Simulation summary

## gas-phase bond cleavage of CF3CF=CH2 giving CF3CCH2 + F, parent molecule: 2,3,3,3-tetrafluoropropene
PBE0-D3(BJ)//ωB97X-D3(BJ) results
remark: not checked against measurements
ΔE_diss(0 K): 5.18 eV

## the gas-phase dissociation GaCl(NH2) → Ga(NH2) + Cl
r2SCAN-D4//ωB97X-D3(BJ) results
remark: not checked against measurements
ΔE_diss(0 K): 2.64 eV

## gas-phase SiH2(NCO) fragmentation yielding SiH2 and NCO
B2GP-PLYP-D3(BJ)//ωB97X-D3(BJ) results
remark: not checked against measurements
ΔE_diss(0 K): 4.18 eV

## gas-phase SiCl2(NH2) fragmentation yielding SiCl2 and NH2
PBE0-D3(BJ)//ωB97X-D3(BJ) results
remark: not checked against measurements
ΔE_diss(0 K): 2.83 eV

## gas-phase SiCl3(O2CH) fragmentation yielding SiCl3 and O2CH
PBE0-D3(BJ)//ωB97X-D3(BJ) results
remark: not checked against measurements
ΔE_diss(0 K): 4.72 eV

## reaction WOF(g) → WF(g) + O(g)
B2GP-PLYP-D3(BJ)//ωB97X-D3(BJ) results
remark: not checked against measurements
ΔE_diss(0 K): 7.96 eV

## the gas-phase dissociation SeHCl → SeH + Cl
PBE0-D3(BJ)//ωB97X-D3(BJ) results
remark: not checked against measurements
ΔE_diss(0 K): 2.55 eV

## reaction SiH3Br(g) → SiH3(g) + Br(g)
ωB97M-V//ωB97X-D3(BJ) results
remark: not checked against measurements
ΔE_diss(0 K): 3.90 eV

## gas-phase dissociation Mo(PhEt)(CO)2 → Mo(PhEt)(CO) + CO, PhEt: ethylbenzene
r2SCAN-D4//ωB97X-D3(BJ) results
remark: not checked against measurements
ΔE_diss(0 K): 2.38 eV

## gas-phase dissociation SiMe(NH2)3 → Si(NH2)3 + CH3
r2SCAN-D4//ωB97X-D3(BJ) results
remark: not checked against measurements
ΔE_diss(0 K): 3.67 eV

## gas-phase dissociation Hthd → (CH3)3CC(O)CHC(OH)C(CH2)(CH3)2 + H, parent molecule: 2,2,6,6-tetramethyl-3,5-heptanedione (enol)
r2SCAN-D4//ωB97X-D3(BJ) results
remark: not checked against measurements
ΔE_diss(0 K): 4.12 eV

## gas-phase dissociation GaMe2(NMe2) → GaMe(NMe2) + CH3
CCSD(T)//ωB97X-D3(BJ) results
remark: not checked against measurements
ΔE_diss(0 K): 3.31 eV

## gas-phase dissociation Ni(acac) → Ni + acac, acac: acetylacetonato
r2SCAN-D4//ωB97X-D3(BJ) results
remark: not checked against measurements; an electronic state is unsure
ΔE_diss(0 K): 4.12 eV

## the gas-phase dissociation AsH2Ph → AsH2 + Ph
r2SCAN-D4//ωB97X-D3(BJ) results
remark: not checked against measurements
ΔE_diss(0 K): 2.87 eV

## the gas-phase dissociation C2H5 → C2H4 + H, parent molecule: ethyl radical
PBE0-D3(BJ)//ωB97X-D3(BJ) results
remark: not checked against measurements
ΔE_diss(0 K): 1.66 eV

## reaction SiClI(g) → SiI(g) + Cl(g)
ωB97M-V//ωB97X-D3(BJ) results
remark: not checked against measurements
ΔE_diss(0 K): 4.40 eV

## gas-phase dissociation Hf(SiMe3)(OMe)3 → Hf(SiMe3)(OMe)2 + OCH3
PBE0-D3(BJ)//ωB97X-D3(BJ) results
remark: not checked against measurements
ΔE_diss(0 K): 5.30 eV

## the gas-phase dissociation BMe2(iPr) → BMe2 + iPr
r2SCAN-D4//ωB97X-D3(BJ) results
remark: not checked against measurements
ΔE_diss(0 K): 3.67 eV

## reaction PtOCl(g) → PtCl(g) + O(g)
r2SCAN-D4//ωB97X-D3(BJ) results
remark: not checked against measurements; a ground state's spin is unsure
ΔE_diss(0 K): 4.75 eV

## gas-phase dissociation Al(iPr)2 → Al(iPr) + iPr
r2SCAN-D4//ωB97X-D3(BJ) results
remark: not checked against measurements
ΔE_diss(0 K): 1.53 eV

## the gas-phase dissociation MoOCl(OtBu) → MoOCl + OtBu
PBE0-D3(BJ)//ωB97X-D3(BJ) results
remark: not checked against measurements
ΔE_diss(0 K): 4.14 eV

## reaction CoHCl2(g) → CoHCl(g) + Cl(g)
r2SCAN-D4//ωB97X-D3(BJ) results
remark: not checked against measurements
ΔE_diss(0 K): 3.28 eV

## gas-phase dissociation W(tBu)F5 → WF5 + tBu
r2SCAN-D4//ωB97X-D3(BJ) results
remark: not checked against measurements
ΔE_diss(0 K): 1.84 eV

## gas-phase diatomic AlS dissociating to Al + S
ωB97M-V//ωB97X-D3(BJ) results
remark: not checked against measurements
ΔE_diss(0 K): 4.16 eV

## reaction CdBr2(g) → CdBr(g) + Br(g)
r2SCAN-D4//ωB97X-D3(BJ) results
remark: not checked against measurements
ΔE_diss(0 K): 3.41 eV

## gas-phase AlCl3(OH2) fragmentation yielding AlCl3 and H2O
r2SCAN-D4//ωB97X-D3(BJ) results
remark: not checked against measurements
ΔE_diss(0 K): 1.14 eV

## unimolecular gas-phase decomposition of Cd(OH) to Cd + OH
CCSD(T)//ωB97X-D3(BJ) results
remark: not checked against measurements
ΔE_diss(0 K): 1.31 eV

## gas-phase dissociation ZrF4(py) → ZrF4 + pyridine, py: pyridine
r2SCAN-D4//ωB97X-D3(BJ) results
remark: not checked against measurements
ΔE_diss(0 K): 1.04 eV

## SH–SH bond cleavage in gas-phase H2S2, parent molecule: disulfane
r2SCAN-D4//ωB97X-D3(BJ) results
remark: not checked against measurements
ΔE_diss(0 K): 2.63 eV

## the gas-phase dissociation Zn(vinyl)2 → Zn(vinyl) + C2H3
PBE0-D3(BJ)//ωB97X-D3(BJ) results
remark: not checked against measurements
ΔE_diss(0 K): 3.38 eV

## reaction RhFCl(g) → RhCl(g) + F(g)
PBE0-D3(BJ)//ωB97X-D3(BJ) results
remark: not checked against measurements
ΔE_diss(0 K): 3.95 eV

## gas-phase dissociation SiEt(OMe)2 → SiEt(OMe) + OCH3
PBE0-D3(BJ)//ωB97X-D3(BJ) results
remark: not checked against measurements
ΔE_diss(0 K): 3.31 eV